Calculated properties

compound, symmetry, case, method, remark, trapping energy [eV]
ZrS₂, "R3̄m, rhombohedral", hole self-trapping, r2SCAN+rVV10, no self-trapped carrier was found, 0.00